When C$_{11}$H$_{13}$N$_{5}$O$_{4}$S (P-1) is calculated with r²SCAN+rVV10, the per-atom electron population of the occupied C(2p) states is 2.5, the occupied C 2p band center relative to the valence band maximum is -5.78 eV, the per-atom electron population of the occupied H(1s) states is 0.6, the occupied H 1s band center relative to the valence band maximum is -6.34 eV, the per-atom electron population of the occupied O(2p) states is 4.4 and the occupied O 2p band center relative to the valence band maximum is -4.85 eV. We ran r2SCAN on SrCo2GeN (Cmcm) and found that its per-atom electron population of the occupied N(2p) states is 4.3 and its occupied N 2p band centre relative to E$_{F}$ is -4.39 eV. We ran r2SCAN on LaNi$_{2}$SbAs (P4/nmm) and found that its per-atom electron population of the occupied Sb(5s) states is 1.5, its occupied Sb 5s band centre relative to E$_{F}$ is -10.14 eV, its per-atom electron population of the occupied Sb(5p) states is 3.6, its occupied Sb 5p band centre relative to E$_{F}$ is -3.64 eV, its per-atom electron population of the occupied As(4s) states is 1.6 and its occupied As 4s band centre relative to E$_{F}$ is -11.51 eV. When Mg$_{5}$In (P-62m) is calculated with r2SCAN, the per-atom electron population of the occupied In(5s) states is 1.7, the occupied In 5s band centre relative to E$_{F}$ is -5.87 eV, the per-atom electron population of the occupied In(5p) states is 3.7 and the occupied In 5p band centre relative to E$_{F}$ is -2.85 eV. When Zr$_{3}$InS (C2/m) is calculated with r2SCAN, the per-atom electron population of the occupied S(3p) states is 4.4 and the occupied S 3p band centre relative to E$_{F}$ is -5.85 eV. We ran r2SCAN on ScNi$_{2}$IrB (P4/mmm) and found that its per-atom electron population of the occupied Sc(3d) states is 1.8, its occupied Sc 3d band centre relative to E$_{F}$ is -3.16 eV, its per-atom electron population of the occupied Ni(3d) states is 8.8, its occupied Ni 3d band centre relative to E$_{F}$ is -2.41 eV, its per-atom electron population of the occupied Ir(5d) states is 8.0 and its occupied Ir 5d band centre relative to E$_{F}$ is -3.82 eV. When Ni$_{6}$GaGe (P4/mmm) is calculated with r2SCAN, the per-atom electron population of the occupied Ge(4s) states is 1.5, the occupied Ge 4s band centre relative to E$_{F}$ is -9.71 eV, the per-atom electron population of the occupied Ge(4p) states is 3.0 and the occupied Ge 4p band centre relative to E$_{F}$ is -4.96 eV. We ran r2SCAN on HfTiSnC (P-6m2) and found that its per-atom electron population of the occupied Hf(5d) states is 3.1, its per-atom electron population of the occupied Ti(3d) states is 2.8, its occupied Ti 3d band centre relative to E$_{F}$ is -2.57 eV, its per-atom electron population of the occupied Sn(5s) states is 1.4, its occupied Sn 5s band centre relative to E$_{F}$ is -7.84 eV and its per-atom electron population of the occupied Sn(5p) states is 2.8. When Ti$_{4}$MnPd (P4/mmm) is calculated with r2SCAN, the per-atom electron population of the occupied Ti(3d) states is 2.9, the occupied Ti 3d band centre relative to E$_{F}$ is -1.33 eV, the per-atom electron population of the occupied Mn(3d) states is 5.8, the occupied Mn 3d band centre relative to E$_{F}$ is -2.19 eV, the per-atom electron population of the occupied Pd(4d) states is 9.2 and the occupied Pd 4d band centre relative to E$_{F}$ is -4.07 eV. We ran r²SCAN+rVV10 on C$_{9}$H$_{10}$ClNO$_{3}$S (P-1) and found that its per-atom electron population of the occupied C(2p) states is 2.8, its occupied C 2p band center relative to the valence band maximum is -4.39 eV, its per-atom electron population of the occupied H(1s) states is 0.7, its occupied H 1s band center relative to the valence band maximum is -5.26 eV, its per-atom electron population of the occupied O(2p) states is 4.7 and its occupied O 2p band center relative to the valence band maximum is -3.37 eV. When Y$_{16}$Mg$_{3}$Rh$_{4}$Al (R3m) is calculated with r2SCAN, the per-atom electron population of the occupied Y(4d) states is 2.1, the occupied Y 4d band centre relative to E$_{F}$ is -1.42 eV, the per-atom electron population of the occupied Rh(4d) states is 8.4, the occupied Rh 4d band centre relative to E$_{F}$ is -2.68 eV, the per-atom electron population of the occupied Al(3p) states is 2.9 and the occupied Al 3p band centre relative to E$_{F}$ is -1.75 eV. We ran r2SCAN on Zr$_{2}$Zn$_{2}$Sn (Cmmm) and found that its per-atom electron population of the occupied Sn(5p) states is 3.2 and its occupied Sn 5p band centre relative to E$_{F}$ is -3.44 eV. When Ti$_{4}$Fe$_{2}$Ga$_{5}$ (P2/m) is calculated with r2SCAN, the per-atom electron population of the occupied Ga(4p) states is 2.3 and the occupied Ga 4p band centre relative to E$_{F}$ is -3.25 eV. When ScMg$_{8}$Pt$_{6}$ (R-3) is calculated with r2SCAN, the per-atom electron population of the occupied Sc(3d) states is 1.9, the occupied Sc 3d band centre relative to E$_{F}$ is -2.89 eV, the per-atom electron population of the occupied Pt(5d) states is 9.4 and the occupied Pt 5d band centre relative to E$_{F}$ is -3.27 eV. When Hf$_{4}$RhPd$_{3}$ (Pm) is calculated with r2SCAN, the per-atom electron population of the occupied Hf(5d) states is 2.9, the occupied Hf 5d band centre relative to E$_{F}$ is -2.61 eV, the per-atom electron population of the occupied Rh(4d) states is 8.3, the occupied Rh 4d band centre relative to E$_{F}$ is -3.17 eV, the per-atom electron population of the occupied Pd(4d) states is 9.1 and the occupied Pd 4d band centre relative to E$_{F}$ is -4.17 eV. We ran r2SCAN on NbV5Sn2 (P-4m2) and found that its per-atom electron population of the occupied Sn(5p) states is 3.2 and its occupied Sn 5p band centre relative to E$_{F}$ is -3.34 eV.